We ran r2SCAN + harmonic transition-state theory on an extra S atom in amorphous WSi2 (mean over cells, no tunneling) (remark: not checked against measurements; a most stable site has a host atom moved to another place, and a lower one may have been missed; for H in metallic glasses such barriers are mostly above the measured ones; a learned potential made the glass; may be off by several orders of magnitude) and found that its log₁₀ D (D in m²/s) at 25 °C is -63.2, its log₁₀ D (D in m²/s) at 100 °C is -51.9 and its log₁₀ D (D in m²/s) at 400 °C is -31.8.
We ran PBEsol + harmonic transition-state theory on rescaled r2SCAN geometries and vibrations on C migration by the interstitial mechanism in TaN in P-62m (at rest C takes a site of N and pushes that atom out, in the slowest direction, within the (001) plane) (remark: not checked against measurements; the lowest interstitial has a host atom off its site, which may take a high barrier to reach; in the undisturbed crystal it would dissolve less, bind to vacancies much more strongly and perhaps move faster; one saddle of the network is mostly a move of host atoms, with an assumed prefactor; a lower path may have been missed; most of the impurity would be trapped at vacancies, so a measured diffusivity would be lower; reaching this path from the most stable site may cost more) and found that its log10 of the diffusion coefficient in m²/s at 100 °C is -71.4, its log10 of the diffusion coefficient in m²/s at 400 °C is -42.3, its log10 of the diffusion coefficient in m²/s at 800 °C is -28.9, its diffusion Ea (local Arrhenius slope, 400 °C) is 4.83 eV and its log10 D0 (D0 in m²/s, T = 400 °C) is -6.1.
When I migration by the interstitial mechanism in Ni2Al3 in P-3m1 (at rest I takes a site of Al and pushes that atom out, in the fastest direction, along [001]) is calculated with RPBE + harmonic transition-state theory on rescaled r2SCAN geometries and vibrations (remark: not checked against measurements; the lowest interstitial has a host atom off its site, which may take a high barrier to reach; in the undisturbed crystal it would dissolve less, bind to vacancies much more strongly and perhaps move faster; one saddle of the network is mostly a move of host atoms, with an assumed prefactor; most of the impurity would be trapped at vacancies, so a measured diffusivity would be lower; reaching this path from the most stable site may cost more), the log10 of the diffusion coefficient in m²/s at 100 °C is -22.6, the log10 of the diffusion coefficient in m²/s at 400 °C is -15.8, the log10 of the diffusion coefficient in m²/s at 800 °C is -12.6, the diffusion Ea (local Arrhenius slope, 400 °C) is 1.13 eV and the log10 D0 (D0 in m²/s, T = 400 °C) is -7.3.
When Cl migration by the interstitial mechanism in RuO2 in P42/mnm (at rest Cl takes a site of O and pushes that atom out, in the fastest direction, along [001]) is calculated with r2SCAN + harmonic transition-state theory (remark: not checked against measurements; run without spin, though r2SCAN would give the crystal moments; one saddle of the network is mostly a move of host atoms, with an assumed prefactor; an unconverged hop may be higher; most of the impurity would be trapped at vacancies, so a measured diffusivity would be lower; reaching this path from the most stable site may cost more), the log10 of the diffusion coefficient in m²/s at 100 °C is -20.3, the log10 of the diffusion coefficient in m²/s at 400 °C is -14.4, the log10 of the diffusion coefficient in m²/s at 800 °C is -11.6, the diffusion Ea (local Arrhenius slope, 400 °C) is 0.99 eV and the log10 D0 (D0 in m²/s, T = 400 °C) is -7.0.